Simulation summary

crystal & space group & system & theory & result \\
\hline
Hf$_4$ZrN$_4$ & #87 & - & r2SCAN & lattice constant a 7.202 Å; lattice constant c 4.504 Å; density 12.24 g/cm³; mean distance to the nearest neighbour 2.217 Å \\
CoCu & #51 & at a pressure of 20 GPa & PBEsol & lattice constant a 3.967 Å; lattice constant b 2.367 Å; lattice constant c 4.278 Å; density 10.13 g/cm³; mean distance to the nearest neighbour 2.351 Å; mean distance from the Cu site to its 12 nearest neighbours 2.427 Å \\